PET-OMAD-S (machine-learned potential) gives the (100) face of tetragonal LaAg₂Sn₂ (space group I4/mmm) (d_slab = 9.0 Å) a specific surface energy of 0.89 J/m².
HSE06 hybrid DFT gives the (001) face of B-tantalum pentoxide (d_slab = 13.4 Å) a calculated bandgap energy of 4.30 eV. As measured, bulk Ta2O5 (phase not stated) has a band gap of 3.9 eV.
r2SCAN meta-GGA predicts that a neutral Sr-on-Mn antisite in Sr2MnS2F2 (space group P-4m2) (28-atom cell) has a total spin moment per cell of 5.001 Bohr magnetons and a maximum spin magnetic moment on a single atom of 4.171 Bohr magnetons.
vdW-DF-C09 gives tetragonal Nb₄CoAs (space group P4/mcc) (remark: doubtful: it includes the strain energy of another functional's geometry) a heat of formation of -0.30 eV/atom.
r2SCAN meta-GGA predicts that tetragonal Mg₂ScSn (space group P4/mmm) has a density of electronic states g(E) within roughly 0.4 eV on either side of the Fermi level of 0.361 states/eV per atom.
r2SCAN meta-GGA predicts that a thin (001)-oriented layer of AuBiTe (thickness ≈ 10 Å, indices referred to the ordered cell, In substituted for the outermost Bi) has a VBM depth below vacuum of 4.95 eV.
HSE06 hybrid DFT gives the (100) face of monoclinic TaTi₂Si₃ (space group P2/m) (d_slab = 11.2 Å) a WF of 3.40 eV.
HSE06 hybrid DFT gives the (100) face of tetragonal HfZrTi₂As₂ (space group I4mm) (d_slab = 7.5 Å) a density of electronic states g(E) within roughly 0.2 eV on either side of the Fermi level of 0.704 states/eV per atom.
PBEsol+DMFT gives a thin (010)-oriented layer of Ir₂Pt (t ≈ 12 Å, outermost Ir atoms replaced with Rh) a largest lasting magnetic moment of any d shell in the paramagnetic regime of 0.141 Bohr magnetons, a largest unscreened (instantaneous) d-shell local moment of 1.302 Bohr magnetons and a quasiparticle mass renormalisation of 1.050.
HSE06 hybrid DFT predicts that a phosphorus atom occupying a nitrogen lattice site (P_N) (site 1 of 3) in hexagonal W₂Mo₃N₅ (space group P6̄m2) (20% P substitution) has a density of electronic states g(E) within roughly 0.4 eV on either side of the Fermi level of 0.462 states/eV per atom.
HSE06 hybrid DFT predicts that the (100) surface of In4SbTe3 (space group I4/mmm) (6.1 Å film) (remark: doubtful: it includes the strain energy of another functional's geometry) has a specific surface energy of 0.13 J/m².
GGA-PBEsol gives Br substituting for P in zinc-blende AlP (space group F-43m) (6.25% Br) (remark: doubtful) a total spin moment per cell of 0.190 Bohr magnetons and a maximum spin magnetic moment on a single atom of 0.005 Bohr magnetons.
PET-MAD-S 1.6 (machine-learned potential) predicts that orthorhombic Ba₂CaF₆ (space group Immm) has a VRH shear modulus G of 25.68 GPa, a Young's modulus E in the Hill approximation of 68.30 GPa, a Poisson's ratio (Hill) of 0.330, a polycrystalline longitudinal sound velocity of 4.736 km/s, an isotropic aggregate V_S of 2.386 km/s and a θ_D^el of 306.6 K.
GGA-PBEsol predicts that the (110) surface of NH4At (space group P-43m) (6.2 Å film) has a specific surface energy of 0.14 J/m².
HSE06@PBE gives the (010) face of monoclinic Ga₄AlAs₅ (space group Cm) (d_slab = 8.1 Å) a calculated E_g (direct) of 1.974 eV. In experiments on Al0.2Ga0.8As (alloy, F-43m), the band gap is 1.7 eV (film, host layers of quantum well solar cell).
r²SCAN+rVV10 predicts that a vanadium atom occupying a gallium lattice site in D03 Fe₃Ga (1 of 8 replaced) (remark: doubtful) has a substitution energy E_sub of -0.47 eV.
HSE06 hybrid DFT gives rhombohedral YAgOSe (space group R3̄m) a calculated bandgap energy of 1.58 eV.
HSE06 hybrid DFT predicts that a bismuth atom occupying a copper lattice site (Bi_Cu) in orthorhombic copper germanium selenide (1 of 10 replaced) (remark: doubtful: the average over energy may be far from the value at the Fermi level itself, and can even change the other way) has a density of electronic states g(E) within roughly 0.4 eV on either side of the Fermi level of 0.041 states/eV per atom.
GGA-PBEsol gives orthorhombic FeNi₂Pt₄ (space group Immm) a heat of formation of -0.13 eV/atom.
HSE06 hybrid DFT gives rhombohedral Ga₂Al₃PAs₄ (space group R3m) an average volume per atom of 22.4 Å³ per atom.
mBEEF gives Sr3Pd3Ga2Sn (space group Amm2) (remark: doubtful: it includes the strain energy of another functional's geometry) an alloy formation enthalpy from the P6̄2m parent compounds SrPdGa and SrPdSn of -4.012 meV atom⁻¹.
PET-MAD-S 1.6 (machine-learned potential) predicts that monoclinic Pb₅STe₄ (space group C2/m) has a compression modulus of 41 GPa.
WC gives C substituting for N in Na3N (space group Pm-3m) (1 in 8) a density of electronic states g(E) within roughly 0.4 eV on either side of the Fermi level of 0.606 states/eV per atom.
r2SCAN meta-GGA gives Sb substituting for Te (site 2 of 2) in Cd3Zn3S4Te2 (space group P3m1) (1 in 8) a lattice parameter along the a axis of 4.143 Å, a unit-cell edge length c of 20.46 Å, a doped-site bond distance d_avg, averaged over the 4 nearest neighbours of 2.630 Å and a relative change in volume per atom of -0.188 %.